Calculations on the B–B complex (B_Si–B_C) in 4H-CSi (4H polytype, charge 0, Cs symmetry) with RPBE at r2SCAN's lattice yield a mean separation of 3 neighboring carbon atoms from the defect's boron atom closest to carbon of 1.640 angstrom and a mean separation of 3 neighboring silicon atoms from the defect's boron atom closest to silicon of 1.930 angstrom.
With PBEsol at r2SCAN's lattice, we obtain for the Ge–B complex (Ge_C–B_C) in diamond (C) (charge 0, C3v symmetry) a ⟨d(B–C)⟩ over 3 C neighbors of the defect B of 1.537 angstrom.